amorphous SiO2 with 4.1 OH/nm², reaction O-H* + SiPh(OMe)3 → O-SiPh(OMe)2* + MeOH (first ligand exchange), slab model with a 1.45 nm² lateral cell by RPBE//r2SCAN+rVV10 (remark: not checked against measurements; one patch of a glass that a learned potential made) → ΔE_ads before reaction (negative if bound) 0.25 eV, reaction energy after desorption of the gaseous product, relative to the separated reactants 0.16 eV, best-site reaction energy including product desorption, from separated reactants to separated products (best of the sites found) 0.01 eV, E_rxn with the gaseous product still adsorbed, relative to the separated reactants 0.30 eV, energy cost of desorbing the gaseous product from the surface -0.13 eV
2×1-reconstructed Si(100) with each dimer atom terminated by one H, reaction Si-H* + MgCp2 → Si-Mg(C5H5)* + CpH (ligand exchange on a hydrogen-ended surface), slab model with a 1.18 nm² lateral cell by RPBE//r2SCAN+rVV10 (remark: not checked against measurements) → ΔE_ads before reaction (negative if bound) 0.35 eV, reaction energy after desorption of the gaseous product, relative to the separated reactants 0.56 eV, E_rxn with the gaseous product still adsorbed, relative to the separated reactants 1.11 eV, energy cost of desorbing the gaseous product from the surface -0.54 eV
otherwise H-covered Si(001)-2×1, reaction BH3(g) → BH2* + H* (dissociative adsorption) at the two atoms of one dimer (bare Ge and bare Ge), 2.36 nm² cell by r2SCAN+rVV10 (remark: not checked against measurements) → ΔE_ads before reaction (negative if bound) -1.66 eV, overall reaction energy, from the separated reactants to the product -1.82 eV